First-principles data

GaAu2Te3 (010) surface (space group Cc, no. 9), 19.7 Å thin film by HSE06 => WF 5.34 eV